Simulation summary

According to DFT (PBEsol), Ru$_3$CoPtNi [P4mm] (same cell size and shape as Fe$_3$CoPtNi) has a density of states N(E) averaged over approximately E$_F$ ± 0.2 eV of 1.201 states/eV per atom, a spin polarization around the Fermi energy of -6.77 % and a maximum atom-resolved spin moment of 0.967 μ_B.
At the BEEF-vdW level, CdZn2O3 [P3m1] (+0.75% biaxial strain in the (10-10) plane) shows a strain energy per atom of 0.692 meV per atom and an average in-plane stress (tensile positive) of 1.169 GPa.
At the rev-vdW-DF2 level, GaB$_3$N$_2$Sb$_2$ [Pm] shows a mean distance between the B site and its first-shell neighbors of 1.566 Å.
At the PBE0 level, Sc6TeO12 [R-3] (at 4 GPa) shows a calculated E$_g$ of 6.40 eV.
According to AM05, Ta4MoRuC2N4 [Cm] (under biaxial strain of +0.5% in the (001) plane) has a density of states N(E) averaged over approximately E$_F$ ± 0.4 eV of 0.433 states/eV per atom, a strain energy per atom of 0.804 meV per atom and an average in-plane stress (tensile positive) of 2.300 GPa.
At the hybrid DFT (HSE06) level, Sc$_3$InO [Pm$\bar{3}$m] (under uniaxial strain of +1.5% in the [111] direction) shows a density of states N(E) averaged over approximately E$_F$ ± 0.2 eV of 0.511 states/eV per atom.
According to DFT (PBEsol), Ba2Ni3PtP8 [P-4m2] has a calculated E$_g$ of 0.00 eV.
At the DFT (LDA) level, SrTaNO$_2$ [Ima2] shows an effective mass of electrons of 0.47 m0.
At the DFT (r2SCAN) level, Zr$_4$GaSnC$_2$ [P$\bar{6}$m2] shows a density of states N(E) averaged over approximately E$_F$ ± 0.2 eV of 0.293 states/eV per atom.
At the DFT (PBEsol) level, UPd5Al2 [I4/mmm] shows a cell parameter a of 4.126 Å, a lattice constant c of 14.68 Å, a crystal density of 10.95 g cm⁻³ and a mean NN distance of 2.655 Å.
According to DFT (r2SCAN), Ir3Pd [Pmmn] (on the lattice of Co3Pd) has a mean NN distance of 2.533 Å and a ⟨d⟩ from the Ir site to its 12 NNs of 2.562 Å.
According to SevenNet-0 (machine-learned potential), Pb$_2$BiNbO$_6$ [C2/m] has an atomic volume of 15.6 Å^3/atom.